Within r2SCAN+rVV10//rev-vdW-DF2, H abstraction from adsorbed cyclo[C(CHCH3)CHCHCHCH] giving adsorbed cyclo[C(CHCH2)CHCHCHCH] and adsorbed H on Ru/Si-terminated CsCl-type RuSi(110) (remark: the same calculation in rev-vdW-DF2 missed its lab check) is found to have an activation energy (E_a) relative to the adsorbed reactant state of 0.86 eV and an energy of the activated complex relative to the reactant in the gas phase of -0.99 eV.

A Zr-for-Ge substitution (Zr_Ge) in ordered GeSe0.75S0.25 in P-1, triclinic (ordered alloy, Wyckoff 2i, site coordination 1 S + 2 Se, d_avg = 2.53 Å) was studied in r2SCAN+rVV10, where its minimum Zr–S interatomic distance in charge state +2 equals 2.58 Å, its off-centre displacement of the Zr atom at charge +2 equals 0.47 Å, its minimum Zr–S interatomic distance in charge state +1 equals 2.60 Å, its off-centre displacement of the Zr atom at charge +1 equals 0.43 Å, its minimum Zr–S interatomic distance in charge state 0 equals 2.58 Å and its off-centre displacement of the Zr atom at charge 0 equals 0.47 Å.

Within rev-vdW-DF2, the reaction Al(CH2CHCH2)Cl2* → Al(CH2CHCH2)Cl* + Cl* on Al/Ni-terminated NiAl(110) is found to have a breaking Al-Cl bond distance at the TS of 4.14 Å, a TS imaginary mode frequency with a frozen slab (absolute value) of 3 1/cm, a Q_ads^TS (Bader, net) of -0.47 e and a zero-point vibrational energy correction to the forward reaction barrier of -0.02 eV.

Within r2SCAN, Al-terminated θ-CuAl2(110) under a thin melt-quenched SiC layer (layer of 44 atoms per nm², mean of 2 samples, cut with its top layer 1.35 Å above the next (Al) layer, termination variant 1, 163 Å² surface cell) (remark: not checked against measurements; a learned potential made the layer) is found to have a fraction of reflected electrons with conserved in-plane wavevector of 0.30 and a probability of electron reflection into another band of 0.48.

Within ωB97M(2)//PBE0-D3(BJ), the gas-phase reaction Pb(NEtMe)4 → Pb(NEtMe)3 + NEtMe (remark: not checked against measurements) is found to have an enthalpy of bond dissociation at 298 K of 122.5 kJ/mol.

Within transition-state theory on HSE06-D3(BJ)//r2SCAN+rVV10, the reaction [C5H7O2]* + HfCpCl3 → Cl* + [C5H7O2]Hf(C5H5)Cl2 (HfCpCl3 = trichloro(cyclopentadienyl)hafnium) at a full inhibitor layer of acetylacetone (enol) (bound by Hacac + NH2* → C5H7O2* + NH3; 3.4 per nm²), less one molecule per cell, on NH2/NH-terminated amorphous Si3N4 (4.3 NH2/nm², 4.3 NH/nm²) (1.16 nm² supercell, gas pressure 10 Pa) (remark: not checked against measurements; its edge-sharing tetrahedra may be unusually reactive; one patch of a glass that a learned potential made; the slab has a lower form; with estimated vibrations) is found to have a log10 of the net rate per site in s⁻¹ at 150 °C, ignoring competing reactions of -20.2, a log10 of the net rate per site in s⁻¹ at 250 °C, ignoring competing reactions of -17.1 and a log10 of the net rate per site in s⁻¹ at 350 °C, ignoring competing reactions of -14.9.

anatase TiO2 with 1 La for Ti and 1 interstitial H in 16 formula units (lowest arrangement found, stress-free, space group Pm) was studied in DD-PBE0 on r2SCAN+rVV10 geometries (remark: not checked against measurements), where its theoretical energy gap equals 3.49 eV.

A Ga-for-Mg substitution (Ga_Mg) in rutile MgF2 (Δμ_i = 0 for all elements, relative to the elemental phases) was studied in r2SCAN with HSE06 band edges (remark: not checked against measurements), where its formation energy with the Fermi level at midgap equals 3.34 eV and its most stable charge state with the Fermi level at midgap equals 1 e.

Within r2SCAN, a Ga atom (with a share of the trapped electrons; neighbours O at 1.85, 1.87 and 1.91 Å; nearest metal In at 2.69 Å; 5.87 Å from the defect) at interstitial H (charge -1; as a hydroxyl; nearest metals Zn at 2.5 Å, In at 2.6 Å, In at 2.6 Å, Zn at 2.9 Å and Ga at 3.0 Å) in amorphous InGaZnO_x (In/Ga/Zn molar ratio 2/2/1) (remark: a learned potential made the glass; metals trap two of the electrons, and in HSE06 such forms are almost never as stable as charge +1; includes a lasting rearrangement of the glass) is found to have a s-electron gain inside the atomic sphere vs. the same atom with no defect of 0.08.

cyclo-CH2CH2CHCHCH/CoAl(110) (Al/Co termination) was studied in rev-vdW-DF2 (remark: this method missed its lab check), where its energy of formation from CH4(g) and H2(g) equals 3.98 eV.

Within rev-vdW-DF2, splitting of CCHCHCHCO* into co-products CHCHCHC* and CO* on the (111) face of rhodium (remark: not checked against measurements) is found to have a reaction energy for separately adsorbed reactants and products of -0.66 eV.

In substituting for Ta in amorphous Ru50Ta50 (averaged over sites) was studied in r2SCAN (remark: not checked against measurements; a learned potential made the glass; only 2 sites gave a value; sites were chosen for an easy hop of the host's atom), where its binding energy with an adjacent tantalum vacancy, positive when binding is favorable equals 0.20 eV and its hopping barrier to a neighbouring vacant Ta site equals 0.34 eV.

Within RPBE//rev-vdW-DF2, Al(C2H5)(CH3O)/Al3Ta(110) (Al-terminated) (remark: the same calculation in rev-vdW-DF2 missed its lab check) is found to have a ΔE_form (ref. Al(s), CH4(g), H2O(g), H2(g)) of 1.44 eV.

Within r2SCAN, Ni solute at the (10-11)[1-210] symmetrical tilt grain boundary in hcp Ru (preferred segregation site, areal solute density 1/0.66 nm⁻²) is found to have a minimum Ni-Ru distance from the solute of 2.51 Å, a Bader charge on the Ni solute atom of -0.02 e and a V_Voronoi of the Ni solute of 12.8 Å3.

The initial uptake of Ge2H6 with no inhibitor on bare Si(100), with buckled dimers (p(2×2)) versus amorphous Si2N2O with 1.7 NH2, 3.4 OH and 3.4 NH per nm² (precursor at 10 Pa) was studied in transition-state theory on HSE06-D3(BJ)//r2SCAN+rVV10 (no better than guessing on published processes) (remark: r2SCAN+rVV10 missed its lab check on sticking probabilities; first steps on ideal surfaces, not a film's selectivity; one patch of a glass that a learned potential made; the slab has a lower form; this approach missed its lab check on selectivity; uptake on Si2N2O is rough), where its log10[r_uptake(bare Si)/r_uptake(Si2N2O)] at 400 °C equals 13.5, its log10[r_uptake(bare Si)/r_uptake(Si2N2O)] at 500 °C equals 12.1 and its log10[r_uptake(bare Si)/r_uptake(Si2N2O)] at 600 °C equals 10.3.

Within harmonic transition-state theory on optB88-vdW//rev-vdW-DF2, NH3_ads + I_ads → NH2_ads + HI_ads on the Si termination of hexagonal MoSi2(10-11) (remark: the same calculation in rev-vdW-DF2 missed its lab check on barriers; the surface itself rearranges) is found to have a log10 of the forward rate coefficient in s⁻¹ per surface site at 200 °C, for unit coverages of the reactants of -1.0, a log10 of the forward rate coefficient in s⁻¹ per surface site at 300 °C, for unit coverages of the reactants of 1.4 and a log10 of the forward rate coefficient in s⁻¹ per surface site at 400 °C, for unit coverages of the reactants of 3.2.